1. Mg3Sc3Pt2 [P-62m]: DFT-LDA average volume per atom 19.4 Å^3/atom
2. BaSr2CaO4 (barium strontium calcium oxide) [Cmmm], under biaxial strain of -2.4% in the (001) plane: r2SCAN meta-GGA average volume per atom 16.7 Å^3/atom
3. HfTiVSi6 (hafnium titanium vanadium silicide) [Cm]: DFT (PBEsol) average volume per atom 14.1 Å^3/atom
4. cadmium indium selenide [I422]: r²SCAN+D3(BJ) average volume per atom 26.3 Å^3/atom
5. ordered In0.4Al0.6Sb [R3m]: PET-OMAD-S (machine-learned potential) average volume per atom 31.2 Å^3/atom
6. Mg-Ir-Sn compound MgIr2Sn2 [P-3m1], under biaxial strain of +0.75% in the (11-20) plane: PET-OMat-S (machine-learned potential) average volume per atom 19.5 Å^3/atom
7. MgZr2Sn [P4/mmm]: DFT (PBEsol) average volume per atom 21.1 Å^3/atom
8. Ti3VCN [Imm2]: MS-PBEl average volume per atom 12.5 Å^3/atom
9. ordered Sc0.5Ga0.5N [P4/nmm]: r2SCAN meta-GGA average volume per atom 10.6 Å^3/atom
10. Li5NBr2 [Immm], under 8 GPa pressure: r2SCAN meta-GGA average volume per atom 14.1 Å^3/atom
11. Hf3TeSe [Cmcm]: r²SCAN+D3(BJ) average volume per atom 23.4 Å^3/atom
12. NaSr2RbCl6 (sodium strontium rubidium chloride) [R3]: PET-OMAD-S (machine-learned potential) average volume per atom 31.3 Å^3/atom
13. LaPt3B (lanthanum platinum boride) [P4mm]: BEEF-vdW average volume per atom 17.3 Å^3/atom
14. TiTa3Nb2C3 (titanium tantalum niobium carbide) [P3m1]: OFR2 average volume per atom 13.6 Å^3/atom
15. ScGaAl2N4 (scandium gallium aluminum nitride) [Cm]: DFT (PBEsol) average volume per atom 11.6 Å^3/atom
16. W2B3 (tungsten boride) [Imm2]: MS0 average volume per atom 9.6 Å^3/atom
17. Rb4HClBr2 [P2/m]: HSE06 hybrid DFT average volume per atom 37.7 Å^3/atom
18. ordered Cd0.5Zn0.5Te [P-4m2]: HSE06 hybrid DFT average volume per atom 32.1 Å^3/atom
19. Li2MgCl4 (lithium magnesium chloride) [Cmmm]: SevenNet-l3i5 (machine-learned potential) average volume per atom 20.2 Å^3/atom
20. LaYS3 [Cmcm]: MACE-MPA-0 (machine-learned potential) average volume per atom 24.6 Å^3/atom
21. Cs2TeSOF4 [Cm]: SevenNet-l3i5+D3(BJ) (machine-learned potential) average volume per atom 22.5 Å^3/atom
22. Pt-Cu compound Pt2Cu3 [R-3m], under biaxial strain of +2.4% in the (0001) plane: vdW-DF-C09 average volume per atom 13.5 Å^3/atom
23. Hf-Rh-Zn compound HfRh2Zn [Pmmm]: optB86b-vdW average volume per atom 15.2 Å^3/atom
24. Ba2AgCuTe2F2 [P-4m2], under 3 GPa pressure: DFT-LDA average volume per atom 21.2 Å^3/atom